Computed values

Task: estimate the r²SCAN result for substitutional Cu on the Pd site in MnPdO4 in P2_1/c (1 in 6).
Answer: cell parameter a 5.412 angstrom, b-axis lattice constant 4.361 angstrom, c lattice constant 5.398 angstrom, mean dopant–neighbour distance over the 6 closest atoms 1.952 angstrom and change in cell volume per atom -0.715 %

Task: estimate the PET-MAD-S 1.6 (machine-learned potential) result for Zr3C in R-3m.
Answer: elastic constant C44 47.21 GPa and Poisson's ratio (Voigt–Reuss–Hill average) 0.243

Task: estimate the r²SCAN result for Nb3WAl2C2 in P3m1.
Answer: DOS near EF (about ±0.4 eV) 0.357 states/eV per atom

Task: estimate the r²SCAN result for a neutral Sc-on-Y antisite defect in Y2Sc2BBr5 in C2/m (30-atom cell).
Answer: DOS near EF (about ±0.4 eV) 0.390 states/eV per atom